the aqueous cleavage of the Si-O bond of Si(OSi(OH)3)F2-OSi(OH)3 (a cluster model of SiO2) by H3PO4, 3 further explicit waters, etchant at 1 mol/L, associative path
functional: ωB97M-V/C-PCM//B3LYP-D4
remark: this method missed its lab check
Gibbs energy of the reactant complex relative to the separated reactants (25 °C): 23.8 kJ/mol
Gibbs energy of the intermediate relative to the separated reactants (adduct, 25 °C): 27.0 kJ/mol
Gibbs energy of the second transition state relative to the separated reactants (Si-O breaks and 2 H transfers, 25 °C): 49.7 kJ/mol
Gibbs energy of the product complex relative to the separated reactants (25 °C): 37.2 kJ/mol

the aqueous cleavage of the Si-N bond of Si(NH2)2(OH)-NH2 (a cluster model of silicon nitride) by water, 3 further explicit waters, in pure water, associative path
functional: ωB97M-V/C-PCM//B3LYP-D4
remark: this method missed its lab check
Gibbs energy of the reactant complex relative to the separated reactants (25 °C): 15.7 kJ/mol
Gibbs energy of the first transition state relative to the separated reactants (Si-O forms and 2 H transfers, 25 °C): 70.1 kJ/mol
Gibbs energy of the intermediate relative to the separated reactants (adduct, 25 °C): -1.5 kJ/mol
Gibbs energy of the second transition state relative to the separated reactants (Si-N breaks, 25 °C): 0.1 kJ/mol
Gibbs energy of the product complex relative to the separated reactants (25 °C): -48.2 kJ/mol

Zr–N bond cleavage in ZrF3-NHZr(OH)3 (a cluster model of the oxidized zirconium nitride surface) by F⁻ in aqueous solution, pathway with the entering group first bound to the metal, at 1 M etchant with 3 more explicit waters
functional: r2SCAN-D4/SMD//B3LYP-D4
remark: this method missed its lab check; includes the metal's uptake of water; the metal may hold too few waters; forms with a further bridge, which can be much lower, were left out
Gibbs energy of the reactant complex relative to the separated reactants (25 °C): -143.9 kJ/mol
Gibbs energy of the first transition state relative to the separated reactants (Zr-F forms, 25 °C): -126.4 kJ/mol
Gibbs energy of the intermediate relative to the separated reactants (with the bond whole and a new group other than water on the metal, 25 °C): -198.1 kJ/mol
Gibbs energy of the second transition state relative to the separated reactants (Zr-N breaks, 25 °C): -123.8 kJ/mol
Gibbs energy of the product complex relative to the separated reactants (25 °C): -223.2 kJ/mol

the aqueous cleavage of the Si-F bond of Si(SiH3)3-F (a cluster model of silicon after a halogen's etch) by acid hydrolysis with H3O⁺, 3 further explicit waters, etchant at 1 mol/L, direct path with no adduct
functional: r2SCAN-D4/SMD//B3LYP-D4
remark: this method missed its lab check; probably too high, as the hydronium must stay beside the bond
Gibbs energy of the reactant complex relative to the separated reactants (25 °C): 34.1 kJ/mol
Gibbs energy of the product complex relative to the separated reactants (25 °C): 55.1 kJ/mol

aqueous cleavage of the Ti-N bond of Ti(OOH)(OH)2-NHTi(OH)3 (a cluster model of titanium nitride in peroxide) by HF with H3O⁺, extra explicit H2O: 3, etchant: 1 mol/L, preassociated, pathway: metal binds incoming ligand first
functional: r2SCAN-D4/SMD//B3LYP-D4
remark: this method missed its lab check; includes the metal's uptake of water; the metal may hold too few waters; forms with a further bridge, which can be much lower, were left out
Gibbs energy of the reactant complex relative to the separated reactants (25 °C): -13.5 kJ/mol
Gibbs energy of the first transition state relative to the separated reactants (Ti-F forms and H transfer, 25 °C): 3.8 kJ/mol
Gibbs energy of the intermediate relative to the separated reactants (with the bond whole and a new group other than water on the metal, 25 °C): -47.8 kJ/mol
Gibbs energy of the product complex relative to the separated reactants (25 °C): -90.8 kJ/mol

Si–Si bond oxidation in Si(SiH3)(OH)2-SiH3 (Si cluster model) by aqueous HO2⁻, 3 more waters included explicitly, 1 mol dm⁻³ etchant, oxidation proceeds stepwise
functional: LC-ωPBE-D3(BJ)/SMD//B3LYP-D4
remark: this method missed its lab check
Gibbs energy of the reactant complex relative to the separated reactants (25 °C): -13.4 kJ/mol
Gibbs energy of the first transition state relative to the separated reactants (Si-O forms, 25 °C): 20.3 kJ/mol
Gibbs energy of the intermediate relative to the separated reactants (adduct, 25 °C): 9.7 kJ/mol
Gibbs energy of the second transition state relative to the separated reactants (Si-O forms, Si-Si breaks, O-O breaks and 3 H transfers, 25 °C): 32.0 kJ/mol
Gibbs energy of the product complex relative to the separated reactants (25 °C): -552.2 kJ/mol

HF-mediated Si–O bond hydrolysis in SiF3–OSiH3 (SiO2 cluster model) in water, with 3 extra explicit water molecules and 1 M etchant, via an associative route
functional: r2SCAN-D4/SMD//B3LYP-D4
remark: this method missed its lab check
Gibbs energy of the reactant complex relative to the separated reactants (25 °C): 23.6 kJ/mol
Gibbs energy of the first transition state relative to the separated reactants (Si-O forms, 25 °C): 35.7 kJ/mol
Gibbs energy of the first intermediate relative to the separated reactants (adduct, 25 °C): 8.6 kJ/mol
Gibbs energy of the second transition state relative to the separated reactants (2 H transfers, 25 °C): 15.6 kJ/mol
Gibbs energy of the second intermediate relative to the separated reactants (adduct, 25 °C): 8.8 kJ/mol
Gibbs energy of the third intermediate relative to the separated reactants (adduct, 25 °C): 29.3 kJ/mol

aqueous GeCl2(OH)-OGeH3 + HF reaction (Ge–O cleavage, GeO2 cluster model), with 3 extra explicit water molecules and 1 M etchant, via an associative route
functional: r2SCAN-D4/SMD//B3LYP-D4
remark: this method missed its lab check
Gibbs energy of the reactant complex relative to the separated reactants (25 °C): 14.1 kJ/mol
Gibbs energy of the first transition state relative to the separated reactants (Ge-F forms and 2 H transfers, 25 °C): 26.7 kJ/mol
Gibbs energy of the first intermediate relative to the separated reactants (adduct, 25 °C): 8.5 kJ/mol
Gibbs energy of the second transition state relative to the separated reactants (H transfer, 25 °C): 11.7 kJ/mol
Gibbs energy of the second intermediate relative to the separated reactants (adduct, 25 °C): 17.4 kJ/mol
Gibbs energy of the product complex relative to the separated reactants (25 °C): 7.6 kJ/mol

the aqueous cleavage of the Si-H bond of Si(GeH3)2F-H (a cluster model of SiGe) by F⁻, 3 further explicit waters, etchant at 1 mol/L, associative path
functional: ωB97M-V/C-PCM//B3LYP-D4
remark: this method missed its lab check
Gibbs energy of the reactant complex relative to the separated reactants (25 °C): 25.3 kJ/mol
Gibbs energy of the intermediate relative to the separated reactants (adduct, 25 °C): -4.4 kJ/mol
Gibbs energy of the second transition state relative to the separated reactants (Si-H breaks and H transfer, 25 °C): 93.9 kJ/mol
Gibbs energy of the product complex relative to the separated reactants (25 °C): -88.8 kJ/mol

rupture of the Si–N linkage of SiF3-NHSiH3, a molecular model of silicon nitride, by HF together with acetic acid in aqueous medium, reactants plus 3 explicit H2O, preformed etchant complex conc. 1 M, associative mechanism
functional: ωB97M-V/SMD//B3LYP-D4
remark: this method missed its lab check
Gibbs energy of the reactant complex relative to the separated reactants (25 °C): 21.5 kJ/mol
Gibbs energy of the first transition state relative to the separated reactants (Si-F forms and H transfer, 25 °C): 30.8 kJ/mol
Gibbs energy of the first intermediate relative to the separated reactants (adduct, 25 °C): -2.2 kJ/mol
Gibbs energy of the second transition state relative to the separated reactants (2 H transfers, 25 °C): 8.1 kJ/mol
Gibbs energy of the second intermediate relative to the separated reactants (adduct, 25 °C): -24.7 kJ/mol
Gibbs energy of the third transition state relative to the separated reactants (Si-O forms, 25 °C): -16.4 kJ/mol

aqueous cleavage of the In-O bond of In(OH)2(H2O)-OZn(OH)(H2O)2 (a cluster model of an oxide of In, Ga, Zn or Sn, such as IGZO or ITO) by HF, pathway with the entering group first bound to the metal, at 1 M etchant with 3 more explicit waters
functional: LC-ωPBE-D3(BJ)/SMD//B3LYP-D4
remark: this method missed its lab check; includes the metal's uptake of water; the metal may hold too few waters; forms with a further bridge, which can be much lower, were left out
Gibbs energy of the reactant complex relative to the separated reactants (25 °C): -35.3 kJ/mol
Gibbs energy of the first transition state relative to the separated reactants (In-F forms, 25 °C): 1.6 kJ/mol
Gibbs energy of the first intermediate relative to the separated reactants (with the bond whole and a new group other than water on the metal, 25 °C): -40.8 kJ/mol
Gibbs energy of the second transition state relative to the separated reactants (2 H transfers, 25 °C): -6.5 kJ/mol
Gibbs energy of the second intermediate relative to the separated reactants (with the bond whole and a new group other than water on the metal, 25 °C): -9.2 kJ/mol
Gibbs energy of the third transition state relative to the separated reactants (In-O breaks, 25 °C): -4.1 kJ/mol

H3PO4-mediated Si–N bond cleavage in the Si(NH2)3-NHSi(NH2)3 cluster model of SiN_x in water, with 3 extra explicit water molecules and 1 M etchant, via an associative route
functional: PBE0-D3(BJ)/SMD//B3LYP-D4
remark: this method missed its lab check
Gibbs energy of the reactant complex relative to the separated reactants (25 °C): -38.9 kJ/mol
Gibbs energy of the first transition state relative to the separated reactants (Si-O forms, 25 °C): -12.5 kJ/mol
Gibbs energy of the first intermediate relative to the separated reactants (adduct, 25 °C): -72.5 kJ/mol
Gibbs energy of the second transition state relative to the separated reactants (H transfer, 25 °C): -46.2 kJ/mol
Gibbs energy of the second intermediate relative to the separated reactants (adduct, 25 °C): -65.8 kJ/mol
Gibbs energy of the third transition state relative to the separated reactants (Si-N breaks, 25 °C): -50.9 kJ/mol

aqueous cleavage of the Si-O bond of Si(OH)2-O in the ring Si(OH)2O(Si(OH)2O)2 (a cluster model of strained SiO2) by HF with H3O⁺, reactants plus 3 explicit H2O, preformed etchant complex conc. 1 M, associative mechanism
functional: r2SCAN-D4/SMD//B3LYP-D4
remark: this method missed its lab check
Gibbs energy of the reactant complex relative to the separated reactants (25 °C): 14.9 kJ/mol
Gibbs energy of the first transition state relative to the separated reactants (Si-F forms and H transfer, 25 °C): 45.0 kJ/mol
Gibbs energy of the first intermediate relative to the separated reactants (adduct, 25 °C): 29.0 kJ/mol
Gibbs energy of the second intermediate relative to the separated reactants (adduct, 25 °C): 34.7 kJ/mol
Gibbs energy of the third transition state relative to the separated reactants (Si-O breaks, 25 °C): 36.8 kJ/mol
Gibbs energy of the product complex relative to the separated reactants (25 °C): -5.5 kJ/mol

the aqueous cleavage of the Zr-N bond of ZrF3-NHZr(OH)3 (a cluster model of the oxidised surface of a nitride of Zr) by water, 3 further explicit waters, in pure water, hydrolysis
functional: ωB97M-V/C-PCM//B3LYP-D4
remark: this method missed its lab check; includes the metal's uptake of water; the metal may hold too few waters; forms with a further bridge, which can be much lower, were left out
Gibbs energy of the reactant complex relative to the separated reactants (25 °C): -222.4 kJ/mol
Gibbs energy of the transition state relative to the separated reactants (Zr-N breaks, 25 °C): -121.5 kJ/mol
Gibbs energy of the product complex relative to the separated reactants (25 °C): -249.3 kJ/mol

H3PO4-assisted hydrolysis of the Si–O bond in the silicon oxynitride cluster model SiF3-OSi(NH2)3 in aqueous solution, with 3 extra explicit water molecules and 1 M etchant, via an associative route
functional: LC-ωPBE-D3(BJ)/SMD//B3LYP-D4
remark: this method missed its lab check
Gibbs energy of the reactant complex relative to the separated reactants (25 °C): 1.8 kJ/mol
Gibbs energy of the first intermediate relative to the separated reactants (adduct, 25 °C): -17.3 kJ/mol
Gibbs energy of the second transition state relative to the separated reactants (Si-O forms, 25 °C): -2.3 kJ/mol
Gibbs energy of the second intermediate relative to the separated reactants (adduct, 25 °C): -34.0 kJ/mol
Gibbs energy of the third intermediate relative to the separated reactants (adduct, 25 °C): -34.4 kJ/mol
Gibbs energy of the fourth intermediate relative to the separated reactants (adduct, 25 °C): -9.4 kJ/mol

aqueous oxidation of the Ge-Ge bond of GeH2(GeH3)-GeH3 (a cluster model of germanium) by H2O2 with H3O⁺, one-step oxidation mechanism, with 3 additional explicit waters, etchant as a preformed complex at 1 M
functional: ωB97M-V/C-PCM//B3LYP-D4
remark: this method missed its lab check
Gibbs energy of the reactant complex relative to the separated reactants (25 °C): 38.5 kJ/mol
Gibbs energy of the product complex relative to the separated reactants (25 °C): -332.1 kJ/mol

breaking of the Si–O bond in the SiO2 model compound SiF3-OSi(OH)3 by HF combined with ethanoic acid under aqueous conditions, reactants plus 3 explicit H2O, preformed etchant complex conc. 1 M, associative mechanism
functional: LC-ωPBE-D3(BJ)/SMD//B3LYP-D4
remark: this method missed its lab check
Gibbs energy of the reactant complex relative to the separated reactants (25 °C): 13.9 kJ/mol
Gibbs energy of the first transition state relative to the separated reactants (Si-F forms and H transfer, 25 °C): 28.3 kJ/mol
Gibbs energy of the first intermediate relative to the separated reactants (adduct, 25 °C): -3.4 kJ/mol
Gibbs energy of the second transition state relative to the separated reactants (Si-O forms, 25 °C): 18.4 kJ/mol
Gibbs energy of the second intermediate relative to the separated reactants (adduct, 25 °C): -1.6 kJ/mol
Gibbs energy of the third transition state relative to the separated reactants (H transfer, 25 °C): 4.9 kJ/mol

F⁻-induced Si–O bond scission of Si(OH)F2-OH in water, with 3 extra explicit water molecules and 1 M etchant, via an associative route
functional: r2SCAN-D4/SMD//B3LYP-D4
remark: this method missed its lab check
Gibbs energy of the reactant complex relative to the separated reactants (25 °C): -5.2 kJ/mol
Gibbs energy of the first transition state relative to the separated reactants (Si-F forms, 25 °C): 10.7 kJ/mol
Gibbs energy of the first intermediate relative to the separated reactants (adduct, 25 °C): -15.3 kJ/mol
Gibbs energy of the second transition state relative to the separated reactants (Si-O forms, 25 °C): 22.6 kJ/mol
Gibbs energy of the second intermediate relative to the separated reactants (adduct, 25 °C): 19.7 kJ/mol
Gibbs energy of the third transition state relative to the separated reactants (2 H transfers, 25 °C): 37.1 kJ/mol

aqueous cleavage of the Si-Si bond of SiH(OSiH3)2-SiH3 (a cluster model of silicon's native oxide) by water, associative reaction in pure water with 3 more waters included explicitly
functional: LC-ωPBE-D3(BJ)/SMD//B3LYP-D4
remark: this method missed its lab check
Gibbs energy of the reactant complex relative to the separated reactants (25 °C): 27.8 kJ/mol
Gibbs energy of the first transition state relative to the separated reactants (Si-O forms and 2 H transfers, 25 °C): 80.2 kJ/mol
Gibbs energy of the first intermediate relative to the separated reactants (adduct, 25 °C): 74.8 kJ/mol
Gibbs energy of the second transition state relative to the separated reactants (Si-Si breaks, 25 °C): 112.3 kJ/mol
Gibbs energy of the second intermediate relative to the separated reactants (with the bond broken and a new group on the center, 25 °C): 80.3 kJ/mol
Gibbs energy of the product complex relative to the separated reactants (25 °C): -96.4 kJ/mol

wet chemical oxidation of the Si-Si bond of Si(OH)3-SiH3 (Si cluster model) with aqueous Cl2, 3 additional explicit water molecules, 1 M etchant, single-step oxidation
functional: ωB97M-V/SMD//B3LYP-D4
remark: this method missed its lab check
Gibbs energy of the reactant complex relative to the separated reactants (25 °C): 19.4 kJ/mol
Gibbs energy of the transition state relative to the separated reactants (2 Si-Cl bonds form, Si-Si breaks and Cl-Cl breaks, 25 °C): 84.5 kJ/mol
Gibbs energy of the product complex relative to the separated reactants (25 °C): -406.0 kJ/mol

the aqueous cleavage of the Ge-Ge bond of Ge(GeH3)3-GeH3 (a cluster model of germanium) by HF2⁻, 3 further explicit waters, etchant at 1 mol/L, direct path with no adduct
functional: ωB97M-V/C-PCM//B3LYP-D4
remark: this method missed its lab check
Gibbs energy of the reactant complex relative to the separated reactants (25 °C): 45.6 kJ/mol
Gibbs energy of the intermediate relative to the separated reactants (with the bond broken and a new group on the center, 25 °C): 155.2 kJ/mol
Gibbs energy of the second transition state relative to the separated reactants (2 H transfers, 25 °C): 183.5 kJ/mol
Gibbs energy of the product complex relative to the separated reactants (25 °C): 55.3 kJ/mol

Si–Ge bond cleavage in SiH2(GeH3)-GeH3 (a cluster model of SiGe) by NH2O⁻ in aqueous solution, with 3 extra explicit water molecules and 1 M etchant, via an associative route
functional: ωB97M-V/C-PCM//B3LYP-D4
remark: this method missed its lab check
Gibbs energy of the reactant complex relative to the separated reactants (25 °C): 26.2 kJ/mol
Gibbs energy of the first intermediate relative to the separated reactants (adduct, 25 °C): -5.3 kJ/mol
Gibbs energy of the second transition state relative to the separated reactants (Si-Ge breaks, 25 °C): 48.0 kJ/mol
Gibbs energy of the second intermediate relative to the separated reactants (with the bond broken and a new group on the center, 25 °C): 2.9 kJ/mol
Gibbs energy of the third transition state relative to the separated reactants (Si-O forms and H transfer, 25 °C): 24.3 kJ/mol
Gibbs energy of the product complex relative to the separated reactants (25 °C): -59.0 kJ/mol

rupture of the Si–N linkage upon HF2⁻ attack on Si(NH2)2F–NH2 (a molecular model of silicon nitride) in aqueous media, with 3 extra explicit water molecules and 1 M etchant, via an associative route
functional: ωB97M-V/SMD//B3LYP-D4
remark: this method missed its lab check
Gibbs energy of the reactant complex relative to the separated reactants (25 °C): 33.0 kJ/mol
Gibbs energy of the first transition state relative to the separated reactants (Si-F forms, 25 °C): 39.1 kJ/mol
Gibbs energy of the first intermediate relative to the separated reactants (adduct, 25 °C): -32.4 kJ/mol
Gibbs energy of the second intermediate relative to the separated reactants (adduct, 25 °C): -33.0 kJ/mol
Gibbs energy of the second transition state relative to the separated reactants (Si-N breaks, 25 °C): -11.9 kJ/mol
Gibbs energy of the product complex relative to the separated reactants (25 °C): -67.0 kJ/mol

H3O⁺-mediated Si–N hydrolysis in the SiN_x cluster model Si(NH2)2F-NHSiH3 in aqueous acid, 1 further explicit water, etchant at 1 mol/L, associative path
functional: ωB97M-V/SMD//B3LYP-D4
remark: this method missed its lab check; with so few waters the separated reactants lie too high, so the etchant seems too reactive
Gibbs energy of the reactant complex relative to the separated reactants (25 °C): -20.0 kJ/mol
Gibbs energy of the first transition state relative to the separated reactants (Si-O forms, 25 °C): -14.9 kJ/mol
Gibbs energy of the first intermediate relative to the separated reactants (adduct, 25 °C): -35.9 kJ/mol
Gibbs energy of the second transition state relative to the separated reactants (2 H transfers, 25 °C): -9.0 kJ/mol
Gibbs energy of the second intermediate relative to the separated reactants (adduct, 25 °C): -94.7 kJ/mol
Gibbs energy of the third transition state relative to the separated reactants (Si-O forms and H transfer, 25 °C): -20.1 kJ/mol

NH3-promoted aqueous hydrolysis of the Si-Si bond of Si(SiH3)F2-SiH3 (Si cluster model), with 3 extra explicit water molecules and 1 M etchant, via an associative route
functional: PBE0-D3(BJ)/SMD//B3LYP-D4
remark: this method missed its lab check
Gibbs energy of the reactant complex relative to the separated reactants (25 °C): 20.2 kJ/mol
Gibbs energy of the first transition state relative to the separated reactants (Si-O forms and 2 H transfers, 25 °C): 29.1 kJ/mol
Gibbs energy of the intermediate relative to the separated reactants (adduct, 25 °C): -17.0 kJ/mol
Gibbs energy of the second transition state relative to the separated reactants (Si-Si breaks and H transfer, 25 °C): 27.7 kJ/mol
Gibbs energy of the product complex relative to the separated reactants (25 °C): -108.4 kJ/mol

breaking of the B-O bond in a cluster model of B2O3, B(OH)2-OB(OH)2, on reaction with F⁻ in the aqueous phase, with 3 extra explicit water molecules and 1 M etchant, via an associative route
functional: PBE0-D3(BJ)/SMD//B3LYP-D4
remark: this method missed its lab check
Gibbs energy of the reactant complex relative to the separated reactants (25 °C): 8.7 kJ/mol
Gibbs energy of the first transition state relative to the separated reactants (B-F forms, 25 °C): 36.1 kJ/mol
Gibbs energy of the intermediate relative to the separated reactants (adduct, 25 °C): 6.8 kJ/mol
Gibbs energy of the second transition state relative to the separated reactants (B-O breaks, 25 °C): 69.2 kJ/mol
Gibbs energy of the product complex relative to the separated reactants (25 °C): 6.0 kJ/mol

aqueous cleavage of the Si-O bond of Si(OSiH3)2(CH3)-OSiH3 (a cluster model of a low-k organosilicate) by acetic acid, 3 additional explicit water molecules, 1 M etchant, direct pathway without adduct formation
functional: LC-ωPBE-D3(BJ)/SMD//B3LYP-D4
remark: this method missed its lab check
Gibbs energy of the reactant complex relative to the separated reactants (25 °C): 31.1 kJ/mol
Gibbs energy of the transition state relative to the separated reactants (Si-O forms, Si-O breaks and 4 H transfers, 25 °C): 93.8 kJ/mol
Gibbs energy of the product complex relative to the separated reactants (25 °C): 54.2 kJ/mol

breaking of the Ga-N bond in [Ga(OH)3-NH2]⁻ (a model cluster for GaN under alkaline conditions) by HF in aqueous solution, pathway with the entering group first bound to the metal, at 1 M etchant with 3 more explicit waters
functional: ωB97M-V/C-PCM//B3LYP-D4
remark: this method missed its lab check; includes the metal's uptake of water; the metal may hold too few waters
Gibbs energy of the reactant complex relative to the separated reactants (25 °C): -58.6 kJ/mol
Gibbs energy of the first transition state relative to the separated reactants (Ga-F forms, 25 °C): -49.2 kJ/mol
Gibbs energy of the intermediate relative to the separated reactants (with the bond whole and a new group other than water on the metal, 25 °C): -80.2 kJ/mol
Gibbs energy of the second transition state relative to the separated reactants (Ga-N breaks, 25 °C): -68.8 kJ/mol
Gibbs energy of the product complex relative to the separated reactants (25 °C): -75.0 kJ/mol

aqueous acid attack by H3O⁺ on cluster-modeled SiGe (Si(GeH3)(OH)2-GeH3) with hydrolytic Si-Ge bond rupture, 3 additional explicit water molecules, 1 M etchant, direct pathway without adduct formation
functional: r2SCAN-D4/SMD//B3LYP-D4
remark: this method missed its lab check; probably too high, as the hydronium must stay beside the bond
Gibbs energy of the reactant complex relative to the separated reactants (25 °C): 25.8 kJ/mol
Gibbs energy of the first transition state relative to the separated reactants (Si-O forms, Si-Ge breaks and H transfer, 25 °C): 117.2 kJ/mol
Gibbs energy of the intermediate relative to the separated reactants (with the bond broken and a new group on the center, 25 °C): 97.2 kJ/mol
Gibbs energy of the product complex relative to the separated reactants (25 °C): -48.4 kJ/mol

two-HF pathway for Si–N cleavage of the silicon nitride model cluster Si(OH)3-NH2 in water, reactants plus 3 explicit H2O, preformed etchant complex conc. 1 M, associative mechanism
functional: LC-ωPBE-D3(BJ)/SMD//B3LYP-D4
remark: this method missed its lab check
Gibbs energy of the reactant complex relative to the separated reactants (25 °C): -8.6 kJ/mol
Gibbs energy of the first transition state relative to the separated reactants (Si-F forms and H transfer, 25 °C): 2.3 kJ/mol
Gibbs energy of the intermediate relative to the separated reactants (adduct, 25 °C): -41.2 kJ/mol
Gibbs energy of the second transition state relative to the separated reactants (Si-N breaks, 25 °C): -19.2 kJ/mol
Gibbs energy of the product complex relative to the separated reactants (25 °C): -70.6 kJ/mol

rupture of the Si–N linkage of Si(NH2)3–NHSiH3 (a molecular model of silicon nitride) on reaction with the F⁻ ion in water, with 3 extra explicit water molecules and 1 M etchant, via an associative route
functional: ωB97M-V/C-PCM//B3LYP-D4
remark: this method missed its lab check
Gibbs energy of the reactant complex relative to the separated reactants (25 °C): 31.2 kJ/mol
Gibbs energy of the first transition state relative to the separated reactants (Si-F forms, 25 °C): 73.0 kJ/mol
Gibbs energy of the first intermediate relative to the separated reactants (adduct, 25 °C): 48.8 kJ/mol
Gibbs energy of the second transition state relative to the separated reactants (H transfer, 25 °C): 83.9 kJ/mol
Gibbs energy of the second intermediate relative to the separated reactants (adduct, 25 °C): 75.1 kJ/mol
Gibbs energy of the third transition state relative to the separated reactants (Si-N breaks, 25 °C): 94.1 kJ/mol

the aqueous cleavage of the Sn-O bond of Sn(OH)3-OIn(OH)2(H2O) (a cluster model of an oxide of In, Ga, Zn or Sn, such as IGZO or ITO) by oxalic acid, 3 further explicit waters, etchant at 1 mol/L, a path on which the metal first binds the new group
functional: ωB97M-V/SMD//B3LYP-D4
remark: this method missed its lab check; includes the metal's uptake of water; the metal may hold too few waters; forms with a further bridge, which can be much lower, were left out
Gibbs energy of the reactant complex relative to the separated reactants (25 °C): -23.9 kJ/mol
Gibbs energy of the intermediate relative to the separated reactants (with the bond whole and a new group other than water on the metal, 25 °C): -72.4 kJ/mol
Gibbs energy of the second transition state relative to the separated reactants (Sn-O breaks, 25 °C): -6.7 kJ/mol
Gibbs energy of the product complex relative to the separated reactants (25 °C): -21.7 kJ/mol